Calculated properties

We ran r²SCAN on an O atom (bonded to 2 Ga and 2 Zn; 2.61 Å from the defect) at an O vacancy (charge 0; the missing O was bonded to 1 In, 2 Ga and 1 Zn; nearest metals In at 1.2 Å, Ga at 1.7 Å, Ga at 2.3 Å, Zn at 2.6 Å and In at 3.6 Å) in InGaZnO₄ quenched into the amorphous state at 270 K ps⁻¹ (remark: such values missed their lab check; a learned potential made the glass) and found that its ¹⁷O C_Q is 3.36 MHz and its quadrupole asymmetry parameter η is 0.33.
When an O atom (bonded to 4 In; to 3 In without the defect; 3.28 Å from the defect) at an O vacancy (charge 0; the missing O was bonded to 3 In; nearest metals In at 1.6 Å, In at 2.0 Å, In at 2.2 Å, Ga at 3.0 Å and Zn at 3.2 Å) in amorphous In-Ga-Zn-O (In:Ga:Zn = 4:2:3) is calculated with r²SCAN (remark: such values missed their lab check; a learned potential made the glass), the ¹⁷O C_Q is 2.32 MHz and the quadrupole asymmetry parameter η is 0.34.
When an O atom (bonded to 3 Ga; 2.04 Å from the defect) at an O vacancy holding two H (charge +2; as one H on metal and a hydroxyl; the missing O was bonded to 3 Ga; nearest metals Ga at 1.6 Å, Ga at 2.0 Å, Ga at 2.3 Å, Zn at 3.1 Å and Ga at 3.2 Å) in amorphous Ga-Zn oxide (Ga:Zn = 2:1) is calculated with r²SCAN (remark: such values missed their lab check; a learned potential made the glass), the ¹⁷O C_Q is 5.15 MHz and the quadrupole asymmetry parameter η is 0.09.
We ran r²SCAN on an O atom (bonded to 1 In and 3 Zn; 3.14 Å from the defect) at interstitial H (charge +1; as a hydroxyl; nearest metals Zn at 2.1 Å, Zn at 2.4 Å, In at 2.6 Å, In at 2.7 Å and Zn at 2.7 Å) in amorphous In-Zn-O with In:Zn = 1:3 (remark: such values missed their lab check; a learned potential made the glass; includes a lasting rearrangement of the glass) and found that its ¹⁷O C_Q is -1.01 MHz and its quadrupole asymmetry parameter η is 0.81.